PBEsol ΔSCF on r2SCAN+rVV10 geometries predicts that a C atom (bonded to 3 H and O; one of 4 alike) of intact adsorbed Ti(OMe)4 on hydroxyl-covered (0001) face of alpha-Al2O3 bearing 15.3 bridged OH groups per square nanometre (coverage 0.73 per nm²) (remark: not checked against measurements) has a core-level C 1s binding-energy shift (relative to C bonded to 3 H and O in gaseous Ti(OMe)4) of -0.92 eV.
r2SCAN+rVV10 predicts that one Cs atom on free-standing pristine monolayer 1T-PtS2 (where it lands) (remark: the spin state depends on the k-mesh) has a Hirshfeld moment of Cs of 0.03 μB and a net spin moment of 1 μB.
PBEsol on HSE06 geometries predicts that an indium–tin defect pair (In_Hf–Sn_Hf) in monoclinic hafnium oxide (charge 0, spin 1/2, about C1 symmetry, nucleus: O with 2 Hf at 2.01 to 2.04 Å and 1 In at 2.20 Å, 2.8 Å from the atom with the most spin) (remark: a lower, rearranged state exists) has an isotropic ¹⁷O hyperfine coupling a of -2.68 MHz, an axial ¹⁷O hyperfine coupling b (A∥ = a + 2b) of -9.37 MHz, a quadrupole coupling eQVzz/h of ¹⁷O of 0.45 MHz and a net spin on the atom (in its Voronoi cell) of 0.059 electrons.
HSE predicts that K on Ga's site in wurtzite GaN (P63mc) (charge +1, spin 3/2, about Cs symmetry, nucleus: N with 3 Ga at 1.94 to 1.96 Å and 1 K at 2.36 Å, with the most spin, mean of 3 alike) (remark: a state with opposed spins is lower; the ground state is unsure) has a principal ¹⁴N hyperfine value (smallest in size) of -2.91 MHz, a principal ¹⁴N hyperfine value (middle in size) of -2.95 MHz, a principal ¹⁴N hyperfine value (largest in size) of 36.1 MHz and a core-polarization part of the isotropic ¹⁴N hyperfine coupling of -13.2 MHz.